compound, case, theory, remark, result
pristine TiN(100), "bis(ethylcyclopentadienyl)ruthenium adsorbed on a full inhibitor layer of diethyl sulfide (bound by Et2S → C2H5S* + C2H5*; 2.2 per nm²), slab cell with a surface area of 1.78 nm²", optB88-vdW//r2SCAN+rVV10, not checked against measurements, "adsorption energy for molecular (undissociated) adsorption, negative if favorable -1.08 eV"
amorphous HfO2 with 6.7 OH per nm², "reaction O-[C3H9Si]* + GaMe3 → O-GaMe2* + [C3H9Si]Me (GaMe3 = trimethylgallium) at a full inhibitor layer of (dimethylamino)trimethylsilane (bound by SiMe3(NMe2) + H* → SiC3H9* + C2H7N; 2.5 per nm²), less one molecule per cell,, 1.19 nm² cell, gas at 10 Pa", transition-state theory on HSE06-D3(BJ)//r2SCAN+rVV10, not checked against measurements; one patch of a glass that a learned potential made; with estimated vibrations, "log10(net TOF / s⁻¹) at 150 °C, without competing reactions -17.6; log10(net TOF / s⁻¹) at 250 °C, without competing reactions -14.7; log10(net TOF / s⁻¹) at 350 °C, without competing reactions -12.7"
Cu(111) (clean surface), "reaction Ru(tmm)(CO)3 → Ru(tmm)(CO)2* + CO* (Ru(tmm)(CO)3 = tricarbonyl(trimethylenemethane)ruthenium) at a full inhibitor layer of pivalic acid (bound by tBuCOOH → C5H9O2* + ½ H2; 3.4 per nm²), less one molecule per cell,, slab cell with a surface area of 1.48 nm²", rev-vdW-DF2//r2SCAN+rVV10, "not checked against measurements; an unconfirmed saddle; the inhibitors move aside, over an unknown barrier", "TS energy on the inhibited surface relative to that on the uninhibited surface, each at its best site 0.15 eV"
Ru(0001) (clean surface), "tetrakis(dimethylamido)hafnium adsorbed on a full inhibitor layer of pentanenitrile (bound by BuCN → C5H8N* + ½ H2; 2.5 per nm²), less one molecule per cell,, slab cell with a surface area of 1.57 nm²", transition-state theory on optB88-vdW//r2SCAN+rVV10, not checked against measurements; with estimated vibrations, activation energy of non-dissociative desorption at 250 °C (Arrhenius) 1.98 eV; log10 of the rate coefficient for molecular desorption in s⁻¹ at 150 °C -0.1; log10 of the rate coefficient for molecular desorption in s⁻¹ at 250 °C 4.5; log10 of the rate coefficient for molecular desorption in s⁻¹ at 350 °C 7.5
W(110) (clean surface), "triethylaluminium adsorbed on a full inhibitor layer of aniline (bound by aniline → C6H6N* + ½ H2; 2.7 per nm²), slab cell with a surface area of 1.48 nm²", transition-state theory on r2SCAN+rVV10, not checked against measurements; with estimated vibrations, activation energy of non-dissociative desorption at 250 °C (Arrhenius) 1.46 eV; log10 of the frequency factor for molecular desorption in s⁻¹ at 250 °C 20.4; log10 of the rate coefficient for molecular desorption in s⁻¹ at 150 °C 3.1; log10 of the rate coefficient for molecular desorption in s⁻¹ at 250 °C 6.4; log10 of the rate coefficient for molecular desorption in s⁻¹ at 350 °C 8.7
amorphous SiO2 with 4.1 OH per nm², "reaction O-H* + Ir(MeCp)(chd) → O-Ir(MeCp)(chd·H)* (Ir(MeCp)(chd) = (1,3-cyclohexadiene)(methylcyclopentadienyl)iridium), 1.45 nm² cell", HSE06-D3(BJ)//r2SCAN+rVV10, not checked against measurements; one patch of a glass that a learned potential made; the slab has a lower form, ΔE_rxn (separated reactants → adsorbed products) -1.00 eV